Calculated properties

Task: estimate the r²SCAN result for Ti₃La₂Si₂O₁₃ [P1].
Answer: density ρ 4.77 g/cm^3, E_compound − E_competing phases 77 meV per atom and cohesive energy 6.75 eV per atom

Task: estimate the r²SCAN result for CrCo₃KO₈ [Cm].
Answer: density ρ 5.10 g/cm^3, E_compound − E_competing phases 38 meV per atom, cohesive energy 4.76 eV per atom and density of states at the Fermi energy 0.21 per eV per atom

Q: What does r²SCAN give for FeLi₃P₂ [Pn-3m]?
A: The density ρ is 2.57 g/cm^3, the E_compound − E_competing phases is 138 meV per atom and the cohesive energy is 3.24 eV per atom.

Q: What does r²SCAN+rVV10 give for SrZrSe3 [R-3]?
A: The density ρ is 4.80 g/cm^3 and the cohesive energy is 5.03 eV per atom.